[r2SCAN] WCo4Ti5 in P4/mmm (remark: doubtful: two programs disagree under PBEsol): index of refraction at 589 nm = 3.811, absorption index k at 589 nm = 2.976, absorption index k at 193 nm = 2.470